Computed values

PBEsol ΔSCF on r2SCAN+rVV10 geometries gives an N atom (bonded to 2 C and Hf, and to W of the surface) of intact adsorbed HfCp(NMe2)3 on bare W(110) (coverage 0.88 per nm²) (remark: its lab check passed, but had no case like this; partly dissociated, with a bond stretched by over 18%) a BE(N 1s) relative to the Fermi edge with single-line experimental calibration of 398.67 eV.
RPBE ΔSCF on r2SCAN+rVV10 geometries gives an N atom (in NH2; bonded to 2 H, and to 2 Cu of the surface) of the adsorbed product of the step NH3 → NH2* + H* (NH3 dissociates at a bond to H) on Cu(100) (clean surface) (coverage 0.99 × 10¹⁴ cm⁻²) (remark: the product may have lower forms) a BE(N 1s) relative to the Fermi edge with single-line experimental calibration of 397.61 eV.